First-principles data

Task: estimate the MN12-L result for LaPtGaN (lanthanum platinum gallium nitride) (P4/nmm) (-1.2% uniaxial strain along [100]).
Answer: N(E) within ~0.2 eV of EF 0.289 states/eV per atom

Task: estimate the optB88-vdW result for the Ti-Pt-Al compound TiPt2Al (P4/mmm) (-3% biaxial strain in the (001) plane).
Answer: N(E) within ~0.2 eV of EF 0.544 states/eV per atom, ⟨vF⟩ 4.328 10⁵ m/s and direction-averaged in-plane stress σip (positive for tension) -6.592 GPa

Task: estimate the HSE result for the Pb-Bi compound Pb7Bi2 (P-31m) (-0.8% biaxial strain in the (0001) plane).
Answer: V/N 30.8 Å³ per atom

Q: What does PBEsol+SOC give for Fe3N2 (iron nitride) (I4/mmm) (spins alternating (100) planes)?
A: The N(E) within ~0.4 eV of EF is 1.172 states/eV per atom, the largest atomic spin magnetic moment is 2.514 μ_B and the maximum on-site orbital magnetic moment (absolute value) is 0.068 μ_B.

Q: What does SevenNet-l3i5 (machine-learned potential) give for Sr2RuZrO6 (P4/mmm)?
A: The ΔEf is -2.45 eV/atom.

Q: What does GGA-PBEsol give for ordered ZnS0.5Se0.25Te0.25 (C2) (remark: doubtful: it relaxed to a cell whose proportions differ from the given one's by over 8%)?
A: The E − E(I-42m ordering) is -11.49 meV per atom.

Q: What does r2SCAN+D3(BJ) give for C8H7SbTe2 (P21)?
A: The unit-cell parameter a is 3.798 Å, the lattice parameter b is 11.24 Å, the unit-cell edge length c is 11.88 Å, the mass per unit volume is 3.173 g/cm^3, the average nearest-neighbor distance is 1.313 Å and the β angle of the conventional unit cell is 97.69 degrees.

Q: What does MACE-MPA-0 (machine-learned potential) give for Bi2RuFeO6 (C2/m)?
A: The shear modulus (VRH average) is 36.63 GPa, the aggregate Young's modulus Y (VRH) is 98.56 GPa, the Voigt-Reuss-Hill Poisson ratio ν_VRH is 0.345, the longitudinal sound speed in the polycrystalline material is 4.265 km s⁻¹, the transverse elastic wave velocity in the polycrystal is 2.073 km s⁻¹ and the Debye temperature from elastic constants is 294.4 K.

Q: What does rVV10 give for Pt2 S3 Se3 Ti1 (P3m1)?
A: The minimum optical phonon frequency ω_min at the Γ point (imaginary modes negative) is 26.85 cm-1.

Task: estimate the LDA result for Ga2 S2 Se1 (R-3m).
Answer: V/N 18.9 Å³ per atom

Q: What does GGA-PBEsol give for Ti3Pt (Pm-3n) (+1.5% shear strain between [110] and [001])?
A: The N(E) within ~0.2 eV of EF is 1.225 states/eV per atom, the strain-induced change in total energy is 0.670 meV per atom and the τ_shear is 0.898 GPa.

Task: estimate the GGA-PBEsol result for Pt3Rh2Al (Cmmm) (on the lattice of Pt3Cu2Al).
Answer: N(E) within ~0.4 eV of EF 1.143 states/eV per atom, shear modulus (VRH average) 75.60 GPa, aggregate Young's modulus Y (VRH) 210.4 GPa, Voigt-Reuss-Hill Poisson ratio ν_VRH 0.392, longitudinal sound speed in the polycrystalline material 5.029 km s⁻¹ and transverse elastic wave velocity in the polycrystal 2.122 km s⁻¹

Q: What does GGA-PBEsol give for ordered Y2Hf0.5Zr1.5O7 (R-3m)?
A: The ΔEf is -3.58 eV/atom.

Task: estimate the GGA-PBEsol result for ordered In0.125Ga0.125Al0.75As (Cm).
Answer: V/N 23.5 Å³ per atom

Q: What does HSE give for GaAl3SbPAs2 (Amm2)?
A: The unit-cell parameter a is 4.063 Å, the lattice parameter b is 8.141 Å, the unit-cell edge length c is 11.49 Å, the mass per unit volume is 3.960 g/cm^3 and the average nearest-neighbor distance is 2.444 Å.

Task: estimate the optPBE-vdW result for Mn3Co4Si (manganese cobalt silicide) (I4/mmm).
Answer: N(E) within ~0.2 eV of EF 0.577 states/eV per atom, spin polarization near EF 97.85 % and largest atomic spin magnetic moment 2.923 μ_B

Q: What does GGA-PBEsol give for MnCu2TeO6 (R3)?
A: The ΔEf is -0.94 eV/atom.

Task: estimate the LDA result for Hf2AlN (R-3m) (on the lattice of Hf2GaN).
Answer: N(E) within ~0.2 eV of EF 0.327 states/eV per atom and ⟨vF⟩ 5.404 10⁵ m/s

Task: estimate the rev-vdW-DF2 result for MoOBrCl3 (P1).
Answer: effective mass of electrons 1.41 m_0

Task: estimate the WC result for As1 Mg1 P1 (Pna21).
Answer: effective mass of electrons 0.47 m_0

Q: What does r²SCAN give for Ti2CuAl3 (P63/mmc) (+3.6% shear strain between [11-20] and [0001])?
A: The magnetic moment is 0.28 μ_B/atom.

Q: What does LDA give for the Co-Li-In compound Co4LiIn3 (P4/mmm)?
A: The N(E) within ~0.2 eV of EF is 0.999 states/eV per atom, the spin polarization near EF is -46.69 % and the largest atomic spin magnetic moment is 1.048 μ_B.

Q: What does PET-OMat-S (machine-learned potential) give for ZnHgSi2P4 (I-4)?
A: The ΔEf is -0.19 eV/atom.

Task: estimate the r²SCAN result for the Y-Co-Ni-Sn compound Y4CoNi3Sn2 (Cm) (-0.5% biaxial strain in the (010) plane).
Answer: calculated band gap 0.00 eV